Computed values

ωB97X-D3(BJ) gives the bimolecular gas-phase addition step HI + VOCl3 → V(OH)Cl3I a q_Hirshfeld(V) in the product of 0.34 e.